{"compound": "the gas-phase dissociation TaCl3I → TaCl3 + I", "method": "CCSD(T)//ωB97X-D3(BJ)", "remark": "not checked against measurements; includes a large, rough spin-orbit shift; a ground state's spin is unsure", "bond dissociation energy at 0 K [eV]": 2.82}
{"compound": "reaction Ru(C2H5)Cp(CO)2* → RuCp(CO)2* + C2H5* on Ru(0001) precovered with 7.5 H per nm²", "system": "1.59 nm² surface supercell", "method": "rev-vdW-DF2", "breaking Ru-C bond distance at the TS [angstrom]": 2.52, "imaginary frequency of the transition state (magnitude, rigid slab) [cm^-1]": 350, "net adsorbate charge at the transition state from Bader analysis [e]": -0.89, "zero-point energy correction to the forward activation energy [eV]": -0.13}
{"compound": "YCoIn5", "space_group": "P4/mmm", "system": "r2SCAN structure", "method": "r²SCAN + SOC + Boltzmann transport with a constant mean free path", "remark": "the same calculation in r2SCAN missed its lab check", "ordinary low-field Hall coefficient RH for B ∥ a at 295 K (negative for electrons) [×10⁻¹⁰ m³/C]": 3.44, "ordinary Hall coefficient R0 in the low-field limit (T = 295 K, H ∥ c, negative for electrons) [×10⁻¹⁰ m³/C]": -3.34, "orientationally averaged weak-field ordinary Hall coefficient at 295 K [×10⁻¹⁰ m³/C]": 1.18}
{"compound": "isolated neutral C–Cr atom pair", "system": "lowest-energy electronic solution found, classical scattering integral over the repulsive part of the pair potential, Cr impact on C at rest, energy as E_lab", "method": "scalar-relativistic r²SCAN", "remark": "not checked against measurements", "cross-section for nuclear stopping at an energy of 533 eV [eV Å²]": 298, "cross-section for nuclear stopping at an energy of 1599 eV [eV Å²]": 524, "cross-section for nuclear stopping at an energy of 5329 eV [eV Å²]": 785, "cross-section for nuclear stopping at an energy of 15987 eV [eV Å²]": 947}
{"compound": "gaseous ReMe3", "system": "name: trimethylrhenium", "method": "r²SCAN-D4//ωB97X-D3(BJ)", "ΔEel(triplet → quintet) [eV]": 0.52}
{"compound": "Hf-substituted In2O3 (Ia-3, 3.12% of In atoms replaced, dopant density 9.5×10²⁰ cm⁻³)", "system": "ordered neutral dopants, site CN = 6 (O neighbors), undoped-host lattice (r2SCAN), site sym. 2, w/o SOC", "method": "TASK on r²SCAN geometries", "remark": "not checked against measurements", "theoretical energy gap of the pure host crystal [eV]": 2.672}
{"compound": "(01-12)-oriented InF3 surface", "system": "reaction InCl* + F* + SiCl4(g) → InCl2* + SiFCl3(g) at a top In atom (originally bonded to 6 F), surface unit cell of 1.17 nm²", "method": "ωB97M-V//r²SCAN+rVV10", "remark": "not checked against measurements; a state may be metastable", "reaction energy of the ligand's uptake [eV]": -0.52}
{"compound": "Nb", "space_group": "Im-3m", "system": "dissolved Cu", "method": "r2SCAN meta-GGA", "remark": "this method missed its lab check", "equilibrium interstitial diffusion activation energy Q, measured from its lowest-energy site [eV]": 2.36}
{"compound": "LiRhAl2", "space_group": "Fm-3m", "system": "single-crystalline, (111) top surface, in-plane current with I ⟂ [10-1], specularity parameter p = 0 at all surfaces", "method": "r²SCAN + a Boltzmann size-effect model", "remark": "not checked against measurements; its bulk resistivity comes from a calculation that missed its lab check", "295 K resistivity of a square nanowire, 5 nm × 5 nm cross-section [uOhm cm]": 24.8, "295 K resistivity of a square nanowire, 10 nm × 10 nm cross-section [uOhm cm]": 16.5, "295 K resistivity of a square nanowire, 20 nm × 20 nm cross-section [uOhm cm]": 12.4}
{"compound": "substitutional In on the Ti site in amorphous Ti42C17N41", "system": "averaged over sites", "method": "r2SCAN meta-GGA", "remark": "not checked against measurements; a learned potential made the glass; some hops differ from the host atom's; sites were chosen for an easy hop of the host's atom", "binding energy to a neighboring Ti vacancy (positive = attractive) [eV]": 0.75}
{"compound": "amorphous Ga-Zn mixed oxide with a molar Ga-to-Zn ratio of 2:1", "system": "H atom (of a hydroxyl; nearest O at 1.001 and 1.59 Å; its O has Ga at 1.86 Å (which has 4 O), Zn at 1.93 Å (4 O)) at interstitial H (charge +1; as a hydroxyl; nearest metals Zn at 2.3 Å, Ga at 2.4 Å, Zn at 2.6 Å, Zn at 2.8 Å and Ga at 3.1 Å)", "method": "r2SCAN meta-GGA", "remark": "such values missed their lab check, which had only other elements; a learned potential made the glass", "nuclear quadrupole coupling constant C_Q of ²H [MHz]": 0.186, "quadrupolar asymmetry parameter ηQ": 0.12}
{"compound": "HfSi", "space_group": "Pnma", "system": "Hf-rich by 0.2 at.%", "method": "PBEsol + dilute-defect thermodynamics", "remark": "the same calculation in r2SCAN missed its lab check on diffusion in compounds", "apparent activation energy for a-axis diffusion by the Si vacancy mechanism at 300 °C, vacancy formation plus migration [eV]": 3.84, "Arrhenius activation energy of Da for the Hf antisite-vacancy pair at 300 °C, including defect formation and migration [eV]": 3.53, "apparent activation energy of a-axis diffusion by the Si interstitial mechanism at 300 °C, including defect formation and migration [eV]": 7.66}
{"compound": "interstitial H near the interface of amorphous HfO2 on amorphous Al2O3", "system": "0.8 Å into the amorphous Al2O3 from interface 2, bonded to 1 O at charge +1, bonded to 2 Hf at charge -1", "method": "TASK", "remark": "one site in one model; a metastable level in HSE06; the H stays a proton, with its electrons on the stack's own atoms; a charge may be bound only by the small cell; its depth differs with its charge; the same calculation in HSE06 missed its lab check", "Fermi level above the amorphous HfO2 VBM at which charge states +1 and 0 have equal formation energy [eV]": 4.69}
{"compound": "SiI4 adsorbed on Si-terminated tetragonal WSi2(112)", "method": "rev-vdW-DF2", "remark": "this method missed its lab check on binding energies; a pose with a barely broken bond is lower; some starts fell apart, so it may be short-lived", "adsorption free energy in the harmonic approximation at 200 °C and 10 Pa [eV]": 0.51, "adsorption free energy in the harmonic approximation at 300 °C and 10 Pa [eV]": 0.77, "adsorption free energy in the harmonic approximation at 400 °C and 10 Pa [eV]": 1.03}
{"compound": "Si(110) covered by a monolayer of hydrogen (one atom bound to each uppermost Si)", "system": "GeH4 adsorbed, 1.25 nm² surface unit cell", "method": "optB88-vdW//r²SCAN+rVV10", "remark": "not checked against measurements", "molecular adsorption energy (negative if bound) [eV]": -0.21}
{"compound": "aqueous [WO2F3(H2O)]⁻ ion", "system": "geometry: distorted octahedral, multiplicity: 1", "method": "B3LYP-D4/C-PCM with no outer waters", "minimum W–F bond length [angstrom]": 1.932, "max. W-F bond distance [angstrom]": 1.999, "shortest bond length from W to oxo [Å]": 1.732, "longest bond length from W to oxo [Å]": 1.746, "W–O distance to the aqua ligand [angstrom]": 2.368}